First-principles data

Nb<sub>3</sub>SiP<sub>6</sub>O<sub>24</sub> (R3, rhombohedral) / r²SCAN / Nb 4d orbital occupancy per atom: 2.4 / niobium 4d band centre (filled states only, valence band top at zero): -7.19 eV / Si 3p orbital occupancy per atom: 0.7 / silicon 3p band centre (filled states only, valence band top at zero): -9.95 eV / P 3p orbital occupancy per atom: 1.0 / phosphorus 3p band centre (filled states only, valence band top at zero): -8.71 eV
SrLa5Al3 (P63/mcm) / r²SCAN / La 5d orbital occupancy per atom: 2.3 / band center ε_5d − E<sub>F</sub> of occupied La states: -1.32 eV / La 4f orbital occupancy per atom: 0.1 / band center ε_4f − E<sub>F</sub> of occupied La states: -0.82 eV / Al 3p orbital occupancy per atom: 2.3 / band center ε_3p − E<sub>F</sub> of occupied Al states: -1.20 eV
TaCuO<sub>3</sub> (Pnma, orthorhombic) / r²SCAN / Cu 3d orbital occupancy per atom: 9.7 / copper 3d band centre (filled states only, valence band top at zero): -0.79 eV / Ta 5d orbital occupancy per atom: 2.4 / tantalum 5d band centre (filled states only, valence band top at zero): -6.17 eV / O 2p orbital occupancy per atom: 5.0 / oxygen 2p band centre (filled states only, valence band top at zero): -5.16 eV
Ti<sub>5</sub>InSe<sub>8</sub> (C2/m, monoclinic) / r²SCAN / In 5s orbital occupancy per atom: 1.8 / band center ε_5s − E<sub>F</sub> of occupied In states: -4.30 eV / In 5p orbital occupancy per atom: 0.9 / Ti 3d orbital occupancy per atom: 2.8 / band center ε_3d − E<sub>F</sub> of occupied Ti states: -2.65 eV / Se 4p orbital occupancy per atom: 4.6
AgHoTe<sub>2</sub> (P-42<sub>1</sub>m, tetragonal) / r2SCAN+rVV10 / Ag 4d orbital occupancy per atom: 9.9 / silver 4d band centre (filled states only, valence band top at zero): -4.15 eV / Ho 5d orbital occupancy per atom: 2.0 / Te 5s orbital occupancy per atom: 1.7 / tellurium 5s band centre (filled states only, valence band top at zero): -11.13 eV / Te 5p orbital occupancy per atom: 4.6
CuIr<sub>2</sub>MgSc<sub>4</sub> (R-3m, rhombohedral) / r²SCAN / Sc 3d orbital occupancy per atom: 2.0 / band center ε_3d − E<sub>F</sub> of occupied Sc states: -2.27 eV / Ir 5d orbital occupancy per atom: 8.1 / band center ε_5d − E<sub>F</sub> of occupied Ir states: -2.93 eV / Cu 3d orbital occupancy per atom: 9.7 / band center ε_3d − E<sub>F</sub> of occupied Cu states: -3.39 eV
uranium dodecaboride (UB<sub>12</sub>) (Fm-3m, cubic) / r²SCAN / U 6d orbital occupancy per atom: 2.6 / band center ε_6d − E<sub>F</sub> of occupied U states: -5.09 eV / U 5f orbital occupancy per atom: 2.8 / band center ε_5f − E<sub>F</sub> of occupied U states: -1.11 eV / B 2p orbital occupancy per atom: 2.3 / band center ε_2p − E<sub>F</sub> of occupied B states: -4.92 eV
sodium zinc pyrophosphate (Na<sub>2</sub>ZnP<sub>2</sub>O<sub>7</sub>) (P4<sub>2</sub>/mnm, tetragonal) / r²SCAN / Zn 3d orbital occupancy per atom: 9.9 / zinc 3d band centre (filled states only, valence band top at zero): -3.86 eV / P 3p orbital occupancy per atom: 1.1 / phosphorus 3p band centre (filled states only, valence band top at zero): -5.25 eV / O 2p orbital occupancy per atom: 5.1 / oxygen 2p band centre (filled states only, valence band top at zero): -2.95 eV
CuInGaO4 (R3m) / r2SCAN+U / Cu 3d orbital occupancy per atom: 9.2 / copper 3d band centre (filled states only, valence band top at zero): -4.20 eV / In 5s orbital occupancy per atom: 0.6 / indium 5s band centre (filled states only, valence band top at zero): -6.57 eV / In 5p orbital occupancy per atom: 0.7 / indium 5p band centre (filled states only, valence band top at zero): -4.89 eV
Ba3GaSb2O9 (P-3m1) / r²SCAN / Ba 5p orbital occupancy per atom: 5.9 / band center ε_5p − E<sub>F</sub> of occupied Ba states: -13.06 eV / Ga 4s orbital occupancy per atom: 0.6 / band center ε_4s − E<sub>F</sub> of occupied Ga states: -8.19 eV / Ga 4p orbital occupancy per atom: 0.7 / band center ε_4p − E<sub>F</sub> of occupied Ga states: -6.44 eV
GaCuYLa (F-43m, cubic) / r²SCAN / La 5d orbital occupancy per atom: 2.4 / band center ε_5d − E<sub>F</sub> of occupied La states: -2.10 eV / La 4f orbital occupancy per atom: 0.2 / band center ε_4f − E<sub>F</sub> of occupied La states: -1.28 eV / Y 4d orbital occupancy per atom: 1.8 / band center ε_4d − E<sub>F</sub> of occupied Y states: -1.95 eV
Ir<sub>5</sub>TaTi<sub>6</sub> (Cmmm, orthorhombic) / r²SCAN / Ti 3d orbital occupancy per atom: 2.8 / band center ε_3d − E<sub>F</sub> of occupied Ti states: -2.84 eV / Ta 5d orbital occupancy per atom: 4.4 / band center ε_5d − E<sub>F</sub> of occupied Ta states: -1.95 eV / Ir 5d orbital occupancy per atom: 8.0 / band center ε_5d − E<sub>F</sub> of occupied Ir states: -3.89 eV
Sn<sub>2</sub>Y<sub>5</sub>Si<sub>2</sub> (Cmce, orthorhombic) / r²SCAN / Y 4d orbital occupancy per atom: 2.0 / band center ε_4d − E<sub>F</sub> of occupied Y states: -1.88 eV / Sn 5s orbital occupancy per atom: 1.4 / band center ε_5s − E<sub>F</sub> of occupied Sn states: -7.13 eV / Sn 5p orbital occupancy per atom: 3.1 / band center ε_5p − E<sub>F</sub> of occupied Sn states: -1.66 eV
Ti<sub>2</sub>Hf<sub>4</sub>C<sub>3</sub>Sb<sub>3</sub> (C2/c, monoclinic) / r²SCAN / Hf 5d orbital occupancy per atom: 3.1 / Ti 3d orbital occupancy per atom: 2.8 / band center ε_3d − E<sub>F</sub> of occupied Ti states: -2.44 eV / C 2p orbital occupancy per atom: 3.4 / band center ε_2p − E<sub>F</sub> of occupied C states: -3.71 eV / Sb 5s orbital occupancy per atom: 1.6
TlGeCl3 (P21/m) / r2SCAN+rVV10 / Cl 3p orbital occupancy per atom: 5.4 / chlorine 3p band centre (filled states only, valence band top at zero): -2.39 eV
SnCo<sub>2</sub>FeN (P4/mmm, tetragonal) / r²SCAN / Sn 5p orbital occupancy per atom: 3.0 / band center ε_5p − E<sub>F</sub> of occupied Sn states: -4.65 eV / N 2p orbital occupancy per atom: 4.3 / band center ε_2p − E<sub>F</sub> of occupied N states: -6.98 eV
Re<sub>6</sub>Cs<sub>4</sub>Se<sub>13</sub> (C2/c, monoclinic) / r2SCAN+rVV10 / Cs 5p orbital occupancy per atom: 6.0 / cesium 5p band centre (filled states only, valence band top at zero): -8.89 eV / Re 5d orbital occupancy per atom: 5.6 / rhenium 5d band centre (filled states only, valence band top at zero): -3.40 eV / Se 4p orbital occupancy per atom: 4.5 / selenium 4p band centre (filled states only, valence band top at zero): -3.07 eV
AuRh<sub>5</sub>Ti<sub>6</sub> (Immm, orthorhombic) / r²SCAN / Ti 3d orbital occupancy per atom: 2.8 / band center ε_3d − E<sub>F</sub> of occupied Ti states: -2.22 eV / Rh 4d orbital occupancy per atom: 8.3 / band center ε_4d − E<sub>F</sub> of occupied Rh states: -3.22 eV / Au 5d orbital occupancy per atom: 9.5 / band center ε_5d − E<sub>F</sub> of occupied Au states: -5.80 eV
KTa(PO4)2 (P-3) / r²SCAN / O 2p orbital occupancy per atom: 5.0 / oxygen 2p band centre (filled states only, valence band top at zero): -2.79 eV
Al<sub>3</sub>LaSi<sub>2</sub> (P6/mmm, hexagonal) / r²SCAN / La 5d orbital occupancy per atom: 2.3 / band center ε_5d − E<sub>F</sub> of occupied La states: -2.55 eV / La 4f orbital occupancy per atom: 0.2 / band center ε_4f − E<sub>F</sub> of occupied La states: -1.31 eV / Al 3p orbital occupancy per atom: 2.0 / band center ε_3p − E<sub>F</sub> of occupied Al states: -4.61 eV
PbPtCa (Pnma, orthorhombic) / r²SCAN / Pt 5d orbital occupancy per atom: 9.2 / band center ε_5d − E<sub>F</sub> of occupied Pt states: -3.01 eV / Pb 6s orbital occupancy per atom: 1.7 / band center ε_6s − E<sub>F</sub> of occupied Pb states: -8.93 eV / Pb 6p orbital occupancy per atom: 3.1 / band center ε_6p − E<sub>F</sub> of occupied Pb states: -2.81 eV
AuAg<sub>5</sub>Te<sub>6</sub> (P-1, triclinic) / r2SCAN+rVV10 / Te 5p orbital occupancy per atom: 4.5 / band center ε_5p − E<sub>F</sub> of occupied Te states: -2.95 eV
UO<sub>2</sub>(H<sub>2</sub>AsO<sub>4</sub>)<sub>2</sub>·H<sub>2</sub>O (C2/c, monoclinic) / r2SCAN+rVV10 / U 6d orbital occupancy per atom: 1.7 / uranium 6d band centre (filled states only, valence band top at zero): -2.97 eV / U 5f orbital occupancy per atom: 2.6 / uranium 5f band centre (filled states only, valence band top at zero): -1.39 eV / H 1s orbital occupancy per atom: 0.3 / hydrogen 1s band centre (filled states only, valence band top at zero): -6.47 eV
LiSrSb (Pnma) / r2SCAN+rVV10 / Sb 5s orbital occupancy per atom: 1.7 / antimony 5s band centre (filled states only, valence band top at zero): -8.61 eV / Sb 5p orbital occupancy per atom: 4.9 / antimony 5p band centre (filled states only, valence band top at zero): -1.75 eV
FrHgF4 (C2/c) / r²SCAN / Hg 5d orbital occupancy per atom: 9.5 / mercury 5d band centre (filled states only, valence band top at zero): -5.22 eV / F 2p orbital occupancy per atom: 5.6 / fluorine 2p band centre (filled states only, valence band top at zero): -2.40 eV
RbMnNpO6 (P312) / r2SCAN+U / Rb 4p orbital occupancy per atom: 6.0 / rubidium 4p band centre (filled states only, valence band top at zero): -8.47 eV / Mn 3d orbital occupancy per atom: 4.8 / manganese 3d band centre (filled states only, valence band top at zero): -3.80 eV / Np 6d orbital occupancy per atom: 1.7 / neptunium 6d band centre (filled states only, valence band top at zero): -3.73 eV
Ba4Ru2WO12 (R3m) / r²SCAN / O 2p orbital occupancy per atom: 5.0 / oxygen 2p band centre (filled states only, valence band top at zero): -3.20 eV
Ir<sub>2</sub>ScSiB (I4mm, tetragonal) / r²SCAN / Sc 3d orbital occupancy per atom: 1.8 / band center ε_3d − E<sub>F</sub> of occupied Sc states: -2.71 eV / Ir 5d orbital occupancy per atom: 8.0 / band center ε_5d − E<sub>F</sub> of occupied Ir states: -3.89 eV / Si 3p orbital occupancy per atom: 2.8 / band center ε_3p − E<sub>F</sub> of occupied Si states: -4.90 eV
MgScY<sub>2</sub>C (P4/mmm, tetragonal) / r²SCAN / Y 4d orbital occupancy per atom: 2.2 / band center ε_4d − E<sub>F</sub> of occupied Y states: -1.32 eV / Sc 3d orbital occupancy per atom: 1.7 / band center ε_3d − E<sub>F</sub> of occupied Sc states: -1.28 eV / C 2p orbital occupancy per atom: 3.5 / band center ε_2p − E<sub>F</sub> of occupied C states: -1.95 eV
SrRhIn2Al2 (Pmma) / r²SCAN / Al 3p orbital occupancy per atom: 2.1 / band center ε_3p − E<sub>F</sub> of occupied Al states: -3.44 eV
Pb<sub>3</sub>U (Pm-3m, cubic) / r²SCAN / Pb 6p orbital occupancy per atom: 2.3 / band center ε_6p − E<sub>F</sub> of occupied Pb states: -2.71 eV
Co<sub>2</sub>SeO<sub>3</sub>F<sub>2</sub> (Pnma, orthorhombic) / r2SCAN+U / Co 3d orbital occupancy per atom: 7.2 / cobalt 3d band centre (filled states only, valence band top at zero): -2.23 eV / Se 4p orbital occupancy per atom: 2.1 / selenium 4p band centre (filled states only, valence band top at zero): -5.16 eV / O 2p orbital occupancy per atom: 5.0 / oxygen 2p band centre (filled states only, valence band top at zero): -3.35 eV